* Ce2Cu2Zn in C2/m, no. 12: r2SCAN meta-GGA (remark: the magnetic order is undecided) total magnetic moment per atom 0.45 Bohr magnetons per atom